Calculated properties

According to DFT (r2SCAN), a neutral N vacancy in Hf4BN3 (space group Pm-3m) (N-rich) has a formation energy of 3.9 eV.
According to r²SCAN+rVV10, the neutral Se vacancy in 3R-molybdenum(IV) selenide (at the Se-rich extreme) has a formation energy of 3.0 eV.